- TiNiGe (space group P-6m2): hybrid DFT (HSE06) D(E) averaged from about 0.2 eV below to about 0.2 eV above E<sub>F</sub> 0.413 states/eV per atom, Fermi velocity averaged over the Fermi surface 4.602 10⁵ m/s, polycrystalline shear modulus in the Voigt-Reuss-Hill approximation 84.00 GPa, E<sub>VRH</sub> 216.7 GPa, C<sub>11</sub> 324.4 GPa, C<sub>12</sub> 137.1 GPa
- VMoIrRh (space group No. 47): DFT-LDA D(E) averaged from about 0.2 eV below to about 0.2 eV above E<sub>F</sub> 0.846 states/eV per atom, Fermi velocity averaged over the Fermi surface 5.134 10⁵ m/s
- Sc2Se3 (space group C2/m): DFT (r2SCAN) calculated minimum vertical band gap 1.635 eV; vs expt.: Sc2Se3 (Fddd): band gap 2.13 eV
- Nb<sub>3</sub>Mo<sub>5</sub> (space group No. 5): DFT (r2SCAN) bulk resistivity at room temperature 5.6 micro-ohm cm
- RbLi2As (space group R-3m): M06 calculated band gap E<sub>g</sub> 1.94 eV
- Cd<sub>3</sub>ZnTe<sub>4</sub> (space group No. 38): PBE0-1/3 (remark: without LO-TO splitting) highest optical phonon frequency at Γ 162 cm^-1
- Y<sub>3</sub>CuIn<sub>2</sub>Al<sub>3</sub> (space group No. 189): DFT (PBEsol) C<sub>33</sub> 127.0 GPa, C<sub>44</sub> 74.80 GPa, polycrystalline Poisson's ratio ν (Hill average) 0.255, v<sub>L</sub> (polycrystal) 5.021 km s⁻¹, S-wave velocity of the polycrystalline material 2.879 km s⁻¹, Debye temperature from elastic constants 344.1 K
- Li<sub>2</sub>ThSnSe<sub>4</sub> (space group No. 10), -3% biaxial strain in the (001) plane, other dimensions held: PET-OMat-S+D3(BJ) (machine-learned potential) strain energy 14.04 meV atom⁻¹, mean biaxial stress (tension positive) -3.347 GPa
- Ga<sub>7</sub>As<sub>6</sub>Bi (space group No. 119): DFT (r2SCAN) cell volume per atom 23.9 Å^3/atom
- AuCd<sub>2</sub>InS<sub>4</sub> (space group No. 121): HISS calculated band gap E<sub>g</sub> 1.64 eV
- ZnIn<sub>2</sub> (space group No. 65), on the lattice of MgIn2: hybrid DFT (HSE06) D(E) averaged from about 0.2 eV below to about 0.2 eV above E<sub>F</sub> 0.390 states/eV per atom
- AgScSnS<sub>4</sub> (space group No. 74): DFT (PBEsol) cell volume per atom 21.6 Å^3/atom
- PbF4 (space group I4/mmm), +0.5% biaxial strain in the (001) plane: rev-vdW-DF2 (remark: doubtful) length of lattice vector c 7.996 angstrom; vs expt.: unstrained PbF4 (I4/mmm): a = 4.247, c = 8.028 Å
- Cd<sub>2</sub>Sn<sub>2</sub>AsBiSb<sub>2</sub> (space group No. 5), on the lattice of Zn2Sn2AsBiSb2: DFT (PBEsol) (remark: without LO-TO splitting) highest optical phonon frequency at Γ 226 cm^-1
- Al<sub>5</sub>P<sub>4</sub>As (space group No. 119): PET-OMAD-S+D3(BJ) (machine-learned potential) cell volume per atom 20.4 Å^3/atom
- Ba<sub>2</sub>LaAsO<sub>6</sub> (space group No. 225): DFT (PBEsol) bulk elastic modulus 139 GPa